DFT results

According to one-shot HSE06 on r²SCAN+rVV10 orbitals and geometries, a polar o-phase (Pca21) ZrO<sub>2</sub> (011) film with 8 layers of metal ions and vacuum on both sides (bulk P ∥ c, 1×2 cell, 3 × [OH⁻(ads) on the +P face, H⁺(ads) on the −P face] per 76 Å² cell) (remark: not checked against measurements; it may have no barrier to the lower form; sensitive to the arrangement of H; only metastable; the k-mesh can miss a band edge) has a bulk-based EA of the positively polarized surface of 1.74 eV and a bulk-based EA of the negatively polarized surface of 1.76 eV.
At the HSE06 on r²SCAN+rVV10 geometries level, a free-standing (100) slab of antipolar orthorhombic (Pbca) HfO<sub>2</sub> with 6 cation layers (indexing cell 10.0 Å × 5.2 Å × 5.0 Å, HF uptake of 2 per 26 Å² per side) (remark: not checked against measurements; sensitive to the arrangement of H; the k-mesh can miss a band edge) shows a depth of the bulk conduction band minimum below the mean vacuum level of the two faces of 2.87 eV.